Calculated properties

Task: estimate the r2SCAN result for a neutral Nb interstitial in YNb2Ru3 in P4/mmm (24-atom cell, from the pure elements).
Answer: formation energy 5.48 eV

Q: What does HSE06 give for a Va_{Sn}^{0} center in Sn4ZnRu in I4/mcm, #140 (24-atom supercell, referenced to the pure elements) (remark: doubtful: it includes the strain energy of another functional's geometry)?
A: The formation energy is 0.95 eV.

Q: What does MACE-MPA-0 (machine-learned potential) give for a Ca_{i}^{0} center in Au4LaCa3 in Im-3m, #229 (32-atom supercell, referenced to the pure elements)?
A: The formation energy is 2.43 eV.

Q: What does HSE06 give for a Va_{La}^{0} center (site 1 of 7) in Pt4RuLa7 in Cm, #8 (36-atom supercell, referenced to the pure elements) (remark: doubtful: it includes the strain energy of another functional's geometry)?
A: The formation energy is 2.40 eV.

Task: estimate the r2SCAN+SOC result for a Va_{Ba}^{0} center in BaSb2P in C2/m, #12 (32-atom supercell, referenced to the pure elements) (remark: doubtful: it includes the strain energy of another functional's geometry).
Answer: formation energy 4.29 eV

Task: estimate the r2SCAN result for a H_{i}^{0} center in MnMo5Nb6 in Immm, #71 (24-atom supercell, referenced to the pure elements).
Answer: formation energy -0.19 eV

Q: What does r2SCAN+SOC give for a Va_{Se}^{0} center (site 2 of 5) in Cd8Se7Te in Pm, #6 (32-atom supercell, referenced to the pure elements) (remark: doubtful: it includes the strain energy of another functional's geometry)?
A: The formation energy is 3.24 eV.

Task: estimate the PET-OMat-S (machine-learned potential) result for a Sb_{Br}^{0} center in La5Sb3Br in P6_3/mcm, #193 (36-atom supercell, referenced to the pure elements).
Answer: formation energy 1.44 eV

Q: What does SevenNet-0 (machine-learned potential) give for a Cu_{i}^{0} center in Zn4CdMg3S8 in Cm, #8 (32-atom supercell, referenced to the pure elements)?
A: The formation energy is 1.34 eV.

Q: What does BEEF-vdW give for a neutral In vacancy (site 2 of 2) in In3AlN2P2 in Pmm2 (32-atom cell, from the pure elements) (remark: doubtful: it includes the strain energy of another functional's geometry)?
A: The formation energy is 3.56 eV.

Task: estimate the HSE06 result for a Va_{Ga}^{0} center (site 3 of 3) in Ga4Pd3IrY2 in P-4m2, #115 (30-atom supercell, referenced to the pure elements) (remark: doubtful: it includes the strain energy of another functional's geometry).
Answer: formation energy 1.93 eV

Q: What does r2SCAN+rVV10 give for a Va_{Co}^{0} center in AuCo3Sb12 in R-3, #148 (32-atom supercell, referenced to the pure elements) (remark: doubtful: it includes the strain energy of another functional's geometry)?
A: The formation energy is 1.42 eV.

Task: estimate the MACE-MPA-0 (machine-learned potential) result for an O_{i}^{0} center in GaCuTa4 in P4/mcc, #124 (24-atom supercell, referenced to the pure elements).
Answer: formation energy -2.63 eV

Q: What does LAK give for a He_{i}^{0} center in VTi2B2 in P4/mbm, #127 (30-atom supercell, referenced to the pure elements) (remark: doubtful: it includes the strain energy of another functional's geometry)?
A: The formation energy is 3.17 eV.

Q: What does MACE-MPA-0 (machine-learned potential) give for a neutral Ti-on-Hf antisite (site 3 of 5) in Hf5Ti3C8 in P1 (48-atom cell, from the pure elements)?
A: The formation energy is 0.46 eV.

Q: What does PBEsol give for a Va_{Nb}^{0} center (site 2 of 2) in GaNb4C2 in R-3m, #166 (28-atom supercell, referenced to the pure elements)?
A: The formation energy is 3.67 eV.